DFT results

Ti$_{2}$W$_{2}$C$_{3}$Si (No. 164) by DFT-PBE => density of states within about 0.4 eV of the Fermi energy 0.400 states/eV per atom
Al$_{4}$InSb$_{5}$(11$\bar{2}$0) surface (No. 160), t$_{film}$ = 6.6 Å by DFT (LDA) => EA 5.0 eV
orthorhombic NiGe (Pnma), (010) surface, 6.9 Å film by DFT-PBE => density of states within about 0.4 eV of the Fermi energy 0.520 states/eV per atom
GaIn$_{2}$P$_{3}$ (No. 156), germanium-for-indium substitution (site 2 of 2), 1 out of 8 by BLYP+D3 (remark: doubtful: it includes the strain energy of another functional's geometry) => substitution energy E$_{sub}$ 0.9 eV